Calculated properties

Calculations on Au2NiGa (space group P4/mmm) (in the unit cell of Ir2NiGa) with OFR2 yield a calculated band gap of 0.00 eV.
Calculations on Al4NP2As (space group P-4m2) with HSE06 yield a calculated band gap of 1.70 eV.